DFT results

Within r²SCAN, the RuNi4(001) surface (space group Immm, No. 71) (6.2 Å film) is found to have an avg. NN distance r_NN of 2.409 Å, a separation of the film's two opposite outermost atomic planes of 4.781 Å and a minimum distance between any two atoms of 2.390 Å.
Within HSE06+D3(BJ), a Sb dopant on a S site in 2H-tantalum disulphide (1 in 16) (remark: doubtful: it includes the strain energy of another functional's geometry) is found to have a ΔE_sub of 2.38 eV.
Within HSE, the AgTl3Te2(010) surface (space group P21/c, No. 14) (11.1 Å film) (remark: doubtful: differences from other cells or methods may come from unequal k-meshes, smearings or other settings) is found to have a conduction band minimum below the vacuum level of 3.57 eV.
Within rVV10, a sheet of PtPdTe3S (space group P3m1) (2 layers) (remark: doubtful) is found to have an E_vac − E_F of 4.68 eV.
Within BEEF-vdW, the Ti2RuAu(110) surface (space group P4/mmm, No. 123) (6.4 Å film) is found to have a density of states N(E) averaged over approximately E_F ± 0.2 eV of 0.933 states/eV per atom.
the SrNiSiN(100) surface (space group P4/nmm, No. 129) (7.5 Å film) was studied in DFT-LDA (remark: doubtful: it includes the strain energy of another functional's geometry), where its E_surf equals 1.43 J m⁻².
Within DFT-LDA, a neutral O-site vacancy (site 4 of 4) in TaNbO4 (space group I41, No. 80) (24-atom cell, from the pure elements) (remark: doubtful: it includes the strain energy of another functional's geometry) is found to have a ΔE_f of 6.86 eV.
Within WC, the La2CoAlO6(11-20) surface (space group R-3, No. 148) (10.7 Å film) (remark: doubtful: it includes the strain energy of another functional's geometry) is found to have an E_surf of 1.45 J m⁻².
Within HSE, a neutral Cu-on-Sn antisite (site 2 of 3) in Ni2Au3CuSn6 (space group P-3m1) (36-atom cell, from the pure elements) (remark: doubtful: it includes the strain energy of another functional's geometry) is found to have a ΔE_f of 1.18 eV.
Within GGA-PBEsol, Y3Pd2Cd4 (space group C2/m) is found to have a formation enthalpy of -0.53 eV per atom.
Nb3S (space group Pm-3n, No. 223) was studied in RPA@r²SCAN, where its formation enthalpy equals -0.24 eV per atom.
the Ru4Ir5(100) surface (space group I4/mmm, No. 139) (8.1 Å film) was studied in GGA-PBEsol, where its density of states N(E) averaged over approximately E_F ± 0.2 eV equals 1.260 states/eV per atom.
Within r²SCAN, a Cd dopant on a Ga site in ScGaAl (space group P-6m2, No. 187) (1 in 12) (remark: doubtful) is found to have a density of states N(E) averaged over approximately E_F ± 0.4 eV of 0.351 states/eV per atom.
Within r²SCAN+D4, a neutral Zn-site vacancy (site 4 of 6) in Zn3SSe2 (space group P3m1, No. 156) (36-atom cell) (remark: doubtful) is found to have a total magnetic moment per cell of 0.267 μB and a highest spin moment of any atom of 0.042 μB.
Within r²SCAN, Nb3W4 (space group R-3m, No. 166) is found to have a density of states N(E) averaged over approximately E_F ± 0.4 eV of 0.567 states/eV per atom.
Pb5Se4Te (space group I4/mmm) was studied in HSE, where its formation enthalpy equals -0.56 eV per atom.